DFT results

Within r2SCAN meta-GGA, MnB [Cmcm] is found to have a permittivity at 633 nm (ε1) of 2.7 and a permittivity at 633 nm (ε2) of 22.
Within r2SCAN meta-GGA, Mg7Sn [P-6m2] is found to have a permittivity at 633 nm (ε1) of -34 and a permittivity at 633 nm (ε2) of 18.
Within r2SCAN meta-GGA, palladium gallium telluride (Pd9Ga2Te) [P4/mmm] is found to have a permittivity at 633 nm (ε1) of -5.3 and a permittivity at 633 nm (ε2) of 32.
intermetallic SrPdPtGa5 [Imm2] was studied in r2SCAN meta-GGA, where its permittivity at 633 nm (ε1) equals -12 and its permittivity at 633 nm (ε2) equals 22.
Within r2SCAN meta-GGA, zirconium gold sulfide (Zr3AuS) [Cmcm] is found to have a permittivity at 633 nm (ε1) of -2.2 and a permittivity at 633 nm (ε2) of 20.
intermetallic NbV3Mo4 [P4/mmm] was studied in r2SCAN meta-GGA, where its permittivity at 633 nm (ε1) equals -1.1 and its permittivity at 633 nm (ε2) equals 28.
Within r2SCAN meta-GGA, Mg8PtGa2 [C2/m] is found to have a permittivity at 633 nm (ε1) of -16 and a permittivity at 633 nm (ε2) of 33.
Sn5GeSe6 [C2/m] was studied in r2SCAN+rVV10, where its permittivity at 633 nm (ε1) equals 16 and its permittivity at 633 nm (ε2) equals 43.
CaScB2O6 [R-3] was studied in r2SCAN meta-GGA, where its permittivity at 633 nm (ε1) equals 1.7 and its permittivity at 633 nm (ε2) equals 1.3.
Within r2SCAN meta-GGA, intermetallic Ba2SrAg3 [P4/mmm] is found to have a permittivity at 633 nm (ε1) of 3.2 and a permittivity at 633 nm (ε2) of 6.8.
Within r2SCAN meta-GGA, intermetallic LaCu3Zn [I4mm] is found to have a permittivity at 633 nm (ε1) of -12 and a permittivity at 633 nm (ε2) of 13.
intermetallic Pd4In [C2/m] was studied in r2SCAN meta-GGA, where its permittivity at 633 nm (ε1) equals -9.8 and its permittivity at 633 nm (ε2) equals 17.
Within r2SCAN meta-GGA, platinum antimonide (Pt3Sb) [I4/mmm] is found to have a permittivity at 633 nm (ε1) of 16 and a permittivity at 633 nm (ε2) of 45.
Within r2SCAN meta-GGA, Ca2CuAu4Si3 [P-4m2] is found to have a permittivity at 633 nm (ε1) of -5.4 and a permittivity at 633 nm (ε2) of 14.
barium nickel arsenide (BaNi3As2) [C2/m] was studied in r2SCAN meta-GGA, where its permittivity at 633 nm (ε1) equals -0.20 and its permittivity at 633 nm (ε2) equals 12.
intermetallic Nb2VZn [P4/mmm] was studied in r2SCAN meta-GGA, where its permittivity at 633 nm (ε1) equals -0.09 and its permittivity at 633 nm (ε2) equals 28.